Computed values

| formula | space group | system | theory | result |
|---|---|---|---|---|
| Mg3ZnO4 | Cmmm | -2% biaxial strain in the (001) plane | PET-MAD-S 1.6 (machine-learned potential) | mean lattice thermal conductivity at 300 K 22.63 W/(m K); mean lattice thermal conductivity at 300 K with a single isotope of each element 23.86 W/(m K) |
| Mg2Hg2SeTe3 | P-4m2 | - | LDA | volume 32.0 Å³ per atom |
| Ga2Al4Sb3As3 | Pmm2 | - | r2SCAN | hole mass (harmonic mean over directions) 0.184 m_e |
| CdI2-type hafnium(IV) selenide | - | +1.5% shear strain between [1-100] and [0001] | LDA | energy relative to the unstrained cell 0.261 meV/atom; shear stress 0.244 GPa |